| formula | symmetry | system | functional | activation barrier for hopping [eV] |
|---|---|---|---|---|
| Ni | Fm-3m | Ru migration by the vacancy mechanism, path: the lowest for long-range travel, on Ni's site, paired with a vacancy of Ni | RPBE | 1.32 |